DFT results

ThFe2Ge2 (I4/mmm) was studied in DFT (r2SCAN), where its Ge 4s electron count per atom (filled states) equals 1.3, its occupied Ge 4s band center relative to the Fermi level equals -9.42 eV, its Ge 4p electron count per atom (filled states) equals 3.1 and its occupied Ge 4p band center relative to the Fermi level equals -3.47 eV.

CrMnRh4Al2 (P4/mmm) was studied in DFT (r2SCAN), where its Al 3p electron count per atom (filled states) equals 2.2 and its occupied Al 3p band center relative to the Fermi level equals -3.89 eV.

Rb2Zn2F7 (Cmmm) was studied in DFT (r2SCAN), where its Rb 4p electron count per atom (filled states) equals 6.0, its occupied Rb 4p band center relative to the Fermi level equals -7.78 eV, its Zn 3d electron count per atom (filled states) equals 9.8, its occupied Zn 3d band center relative to the Fermi level equals -4.34 eV, its F 2p electron count per atom (filled states) equals 5.7 and its occupied F 2p band center relative to the Fermi level equals -2.17 eV.

Within r2SCAN+rVV10, Rb2Cu2PdBr6 (C2/m) is found to have a Rb 4p electron count per atom (filled states) of 6.0, an occupied Rb 4p band center relative to the valence band maximum of -10.61 eV, a Cu 3d electron count per atom (filled states) of 9.8, an occupied Cu 3d band center relative to the valence band maximum of -1.06 eV, a Pd 4d electron count per atom (filled states) of 9.0 and an occupied Pd 4d band center relative to the valence band maximum of -2.54 eV.

C₂₁H₁₃CdNO₄ (P1̄) was studied in r2SCAN+rVV10, where its C 2p electron count per atom (filled states) equals 2.7, its occupied C 2p band center relative to the valence band maximum equals -4.77 eV, its O 2p electron count per atom (filled states) equals 4.8 and its occupied O 2p band center relative to the valence band maximum equals -3.12 eV.

ZnAl7 (Fm-3m) was studied in DFT (r2SCAN), where its Zn 3d electron count per atom (filled states) equals 9.9, its occupied Zn 3d band center relative to the Fermi level equals -7.99 eV, its Al 3p electron count per atom (filled states) equals 2.2 and its occupied Al 3p band center relative to the Fermi level equals -4.61 eV.

Sc₂AgZn₂ (P4/mbm) was studied in DFT (r2SCAN), where its Sc 3d electron count per atom (filled states) equals 2.1, its occupied Sc 3d band center relative to the Fermi level equals -1.43 eV, its Ag 4d electron count per atom (filled states) equals 9.8, its occupied Ag 4d band center relative to the Fermi level equals -4.90 eV, its Zn 3d electron count per atom (filled states) equals 9.9 and its occupied Zn 3d band center relative to the Fermi level equals -7.36 eV.

Within r2SCAN+rVV10, Ba₅La₃S₈ (R3̄m) is found to have a Ba 5p electron count per atom (filled states) of 6.0, an occupied Ba 5p band center relative to the Fermi level of -14.17 eV, a La 5d electron count per atom (filled states) of 2.0, a La 4f electron count per atom (filled states) of 0.2, an occupied La 4f band center relative to the Fermi level of -3.22 eV and a S 3p electron count per atom (filled states) of 5.1.